Simulation summary

compound & symmetry & case & theory & result & expt. \\
\hline
AgZnGaSe₃ & Cm & - & r2SCAN+rVV10 & ρ 5.58 g cm⁻³; ΔE vs. competing phases 21 meV per atom; cohesive energy 3.26 eV atom⁻¹ & - \\
W₁₁MoO₃₆ & Pmmm & - & r2SCAN+rVV10 & ρ 6.27 g cm⁻³; ΔE vs. competing phases 65 meV per atom; cohesive energy 6.43 eV atom⁻¹ & - \\
KNa2CuO2 & I4mm & no spin & r2SCAN & ρ 2.98 g cm⁻³; cohesive energy 3.33 eV atom⁻¹ & - \\
FeCoPt₂ & P4/mmm & - & r2SCAN & ρ 15.38 g cm⁻³; ΔE vs. competing phases 54 meV per atom; cohesive energy 5.43 eV atom⁻¹; total DOS at the Fermi energy 0.65 per eV per atom & - \\
Ba₂HfO₄ & Pbam & - & r2SCAN & ρ 7.29 g cm⁻³; ΔE vs. competing phases 143 meV per atom; cohesive energy 6.39 eV atom⁻¹ & - \\
Ca₂CrNbO₆ & P2₁/c & - & r2SCAN+U & ρ 4.65 g cm⁻³; ΔE vs. competing phases -25 meV per atom & - \\
NbS₃ & P2₁/m & - & r2SCAN+D4 & ρ 4.08 g cm⁻³; ΔE vs. competing phases 52 meV per atom; total DOS at the Fermi energy 0.20 per eV per atom & NbS3 (distorted ZrSe3 type, P-1): density = 4.143 g/cm³ \\
BaNb7O9 & P4/mmm & - & r2SCAN & ρ 7.04 g cm⁻³; ΔE vs. competing phases -3 meV per atom; cohesive energy 6.79 eV atom⁻¹; total DOS at the Fermi energy 0.21 per eV per atom & - \\